Simulation summary

compound, space group, theory, remark, excess enthalpy over a mechanical mixture of Cmcm Zr3AlO and Cmcm Zr3CrO [meV/atom]
Zr6AlCrO2, Amm2, LDA, doubtful: it includes the strain energy of another functional's geometry, 7.471